First-principles data

DFT (r2SCAN) predicts that Mo<sub>6</sub>KS<sub>8</sub> (01-12) in R-3, #148 (outermost layer a half layer of S, subsurface Mo) has a half the trace of the surface stress tensor (tensile positive) of 0.2 N/m.
hybrid DFT (HSE06) gives a N–N defect pair (N<sub>Te</sub>–N<sub>Te</sub>) in ZnTe (remark: shallow levels aren't counted) a minimum stable defect charge q of -2 e.
hybrid DFT (HSE06) gives interstitial H in InAsSe3 in C2/m (remark: further charges may be stable) a (+1/−1) transition level above the valence band of 0.73 eV and a (+1/−1) transition level below the conduction band of 0.14 eV.
DFT (r2SCAN) predicts that PtAs<sub>2</sub> (110) in Pa-3, #205 (outermost layer As, subsurface Pt<sub>2</sub>As<sub>2</sub>) has a γ<sub>surf</sub> of 1.5 J/m^2.